The Au_Pd (q = 0) defect in Pd3Au3Ag [P63/m] (28-atom host supercell, chemical potentials taken from the elemental phases) was studied in r²SCAN+SOC (remark: doubtful: it includes the strain energy of another functional's geometry), where its defect formation energy equals -0.08 eV.

Within HSE06, W2Se3Te [P-6m2] is found to have a calculated largest energy gap near the Fermi level of 1.107 eV and a calculated HOMO-LUMO gap of 1.107 eV.

Within HLE17, the Sn4SeTe3 (1 1 0) surface [P2/c] (slab thickness = 11.1 Å) is found to have an electron affinity (EA) of 4.32 eV.

Within r2SCAN, the V_Ce (q = 0) defect in CeNiSb2 [P4/nmm] (calculated in a cell of 32 atoms) is found to have an average outward relaxation of the first-neighbor shell around the defect of 0.005 Å and a largest atomic shift in the host crystal of 0.195 Å.

A film, in (001) orientation, of La3Y2Au3 (slab thickness of about 11 Å, indexed in the ordered cell, Y atoms nearest the surface replaced with Sc) was studied in HSE06, where its D(E) averaged from about 0.2 eV below to about 0.2 eV above EF equals 1.097 states/eV per atom.

the InAlN2 (0 1 0) surface [Pna21] (slab thickness = 10.0 Å) was studied in HSEsol, where its calculated direct band gap equals 2.410 eV. In experiments on Al0.5In0.5N (alloy, wurtzite, P63mc), the optical gap is 2.56 eV (film, sputtered on sapphire, degenerate n-type 10^20-10^21 cm-3, Burstein-Moss shifted).

the BaPd8P2 (0 0 1) surface [C2/m] (slab thickness = 22.5 Å) was studied in PBEsol, where its WF equals 4.86 eV.

SrPb4Se5 [Immm] was studied in GLLB-SC, where its calculated direct band gap equals 1.786 eV.